1. wurtzite AlN with 8.33% Zn and 8.33% Si on the cation sublattice, (0001) film, +2% biaxial strain, Al40Zn4Si4N48 SQS cell, homogeneous polarization switching via the h-BN-like structure: r²SCAN+rVV10 transition-state volume per cation 18.83 Å^3, transition-state c/a ratio 1.374, calculated band gap E_g (at the transition state) 3.71 eV